Simulation summary

amorphous Al₂O₃ with 7.2 OH/nm², reaction [C4H9O3P]H* + Mo(NtBu)2(NMe2)2 → [C4H9O3P]Mo(NtBu)2(NMe2)* + HNMe2 (Mo(NtBu)2(NMe2)2 = bis(tert-butylimido)bis(dimethylamido)molybdenum) at a full inhibitor layer of butylphosphonic acid (bound by BuPO3H2 + OH* → PC4H10O3* + H2O; 5.4 per nm²), 1.11 nm² supercell / rev-vdW-DF2//r2SCAN+rVV10 (remark: not checked against measurements; crowded by its periodic images; one patch of a glass that a learned potential made; the reference layer relaxed to a lower form; the slab has a lower form) / ΔE‡ (from the adsorbed state) 1.19 eV
gas-phase reaction Rh(Me-amd)3 + H2 → RhH(Me-amd)2 + HMe-amd, Me-amd: N,N'-dimethylacetamidinato / PBE0-D3(BJ) / magnitude of the imaginary frequency at the transition state 360 cm⁻¹ / transition-state H-H bond length (bond being broken) 0.771 Å / d(Rh-N) of the breaking bond in the transition state 2.795 Å / dTS(N-H), forming bond 2.071 Å / dTS(Rh-H), forming bond 2.327 Å
one tungsten atom on an unsupported 1H-WS₂ monolayer with a pair of sulfur vacancies stacked directly above one another in the two faces, TS for passing through the sheet / r2SCAN+rVV10 / E_def of the sheet 5.39 eV
free-standing HfO₂ slab (parent phase: polar orthorhombic Pca21, orientation: (001), cation layers: 6), bulk P ∥ c, 1×2 cell, 2 × [OH⁻(ads) on the +P face, H⁺(ads) on the −P face] + 2 Dy_Hf + 1 V_O per 52 Å² cell, central layers doped / r2SCAN+rVV10 (remark: not checked against measurements; the doped film is only metastable) / average effective coordination number of Dy 5.8 / average bond length around dysprosium 2.240 Å / mean Dy Bader charge 2.09 e / shortest interatomic distance d(Dy–Dy) 3.42 Å / shortest Dy–vacancy distance d(Dy–V_O) 1.94 Å / mean Δ(bond vector) far from dopants 0.14 Å